Calculated properties

- IrPtSn₄ (P4/mmm): DFT-LDA theoretical band gap 0.00 eV
- Pb₄SSe₂Te (Pmm2): rev-vdW-DF2 theoretical band gap 0.28 eV